Simulation summary

the reaction HCl* → Cl* + H* on Si-terminated IrSi(011) (axes b < a < c) precovered with 8.9 Cl per nm², 1.57 nm² cell by rev-vdW-DF2 -> Cl-H distance in the transition state (breaking bond) 1.50 Å, magnitude of the transition state's imaginary frequency (rigid slab) 190 cm-1, net Bader charge on the adsorbate in the transition state -0.10 e, zero-point correction to the forward barrier -0.07 eV